When the OH/β-Ga2O3(010) adsorption system, bare surface (non-dissociative adsorption, θ = 0.73 nm⁻²) is calculated with r2SCAN+rVV10 (remark: the gap nearly closes, so it's sensitive to the cell and method; the surface is metastable, as it has a lower form), the shortest adsorbate–surface O–Ga distance is 1.93 Å and the largest adsorption-induced change in O-H bond length is -0.002 Å.